Calculated properties

formula  system  functional  remark  activation barrier [eV]  reverse barrier [eV]
H-terminated Si(001)-(2×1) under +3.0% in-plane strain  reaction C (second layer) + Si (top layer) → C (top layer) + Si (second layer) (direct exchange between the top two layers; the two bonded atoms swap places directly, with no adatom or vacancy to help), 2.51 nm² cell  r²SCAN+rVV10  not checked against measurements; a spin crossing wasn't calculated; a structure isn't fully relaxed; its electronic state is in doubt  2.57  3.24